Calculated properties

| compound | symmetry | case | theory | remark | result |
|---|---|---|---|---|---|
| HgCd3Se2Te2 | Pm | neutral Hg on the Cd site (site 3 of 3), 32-atom supercell, referenced to the pure elements | PET-MAD-S 1.6 (machine-learned potential) | - | formation energy 0.8 eV |
| NbZrSe2Te2 | P2/m | Cl-for-Te substitution, 1 in every 8 substituted | r2SCAN+D3(BJ) | - | electronic density of states near the Fermi level (within about 0.4 eV) 0.422 states/eV per atom |
| Sn2Si5C6Ge | P1 | neutral Ge interstitial, 28-atom cell, from the pure elements | N12 | doubtful: it includes the strain energy of another functional's geometry | formation energy 4.4 eV |
| Sc6S5 | C2/m | - | optB88-vdW | - | volume 19 Å^3/atom |